DFT-r2SCAN run on PdReN2 (10-13) (space group No. 194) finished: surface energy = 2.6 J/m²
DFT-r2SCAN run on Ca3Ir2 (3-1-24) (space group No. 148) finished: surface energy = 0.8 J/m²
DFT-r2SCAN run on Ca2NiAu (space group Pmma), (001) surface, no spin finished: surface energy = 0.6 J/m²
DFT-r2SCAN run on Sc4ZrN4 (001) (space group No. 12) finished: surface energy = 1.8 J/m²
DFT-r2SCAN run on Ta4Co3Au2 (001) (space group No. 139) finished: surface energy = 1.1 J/m²
DFT-r2SCAN run on tungsten(VI) oxide (301) (space group No. 122) finished: surface energy = 0.7 J/m²
DFT-r2SCAN run on cubic perovskite PTO (210) finished: surface energy = 0.8 J/m²
DFT-r2SCAN run on Ag8CuMg15Ga7TiS32 (1-10) (space group No. 1) finished: surface energy = 0.6 J/m²
DFT-r2SCAN run on Ti6Al2N (110) (space group No. 139) finished: surface energy = 1.9 J/m²
DFT-r2SCAN run on SmMgCu (10-10) (space group No. 189) finished: surface energy = 1.2 J/m²
DFT-r2SCAN run on KBaScMoO6 (001) (space group No. 129) finished: surface energy = 0.8 J/m²
DFT-r2SCAN run on ordered Mg0.5Zn0.5Te (103) (space group No. 122) finished: surface energy = 0.5 J/m²
DFT-r2SCAN run on ZrSn2 (011) (space group No. 70) finished: surface energy = 1.2 J/m²
DFT-r2SCAN run on tetragonal SrTiO3 (space group I4/mcm), (001) surface finished: surface energy = 1.2 J/m²
DFT-r2SCAN run on Sr4GeTe2 (100) (space group No. 122) finished: surface energy = 0.5 J/m²
r2SCAN+rVV10 run on Y2PtTe2 (space group P-3m1), (01-13) surface (remark: perhaps lowered by a distortion) finished: surface energy = 0.3 J/m²
DFT-r2SCAN run on Pt8Al (191) (space group No. 65) finished: surface energy = 1.7 J/m²
DFT-r2SCAN run on δ-aluminium oxyhydroxide (010) (space group No. 31) finished: surface energy = 0.6 J/m² [experimental value: AlO(OH) (boehmite, Cmcm): mean surface energy 0.5 J/m² (surface enthalpy)]
DFT-r2SCAN run on SmRu2Si2 (113) (space group No. 62) finished: surface energy = 1.8 J/m²
DFT-r2SCAN run on TlLaCu6Al8O24 (211) (space group No. 200) (remark: may be polar) finished: surface energy = 1.7 J/m²
DFT-r2SCAN run on 2H-zinc sulphide (11-20) finished: surface energy = 0.5 J/m²
DFT-r2SCAN run on ScFe2Co4Pt9 (001) (space group No. 123) finished: surface energy = 2.0 J/m²
r2SCAN+rVV10 run on bismuth(III) selenide (0001) (space group No. 165) finished: surface energy = 0.1 J/m²
DFT-r2SCAN run on Fe3Te4 (111) (space group No. 227) finished: surface energy = 0.1 J/m²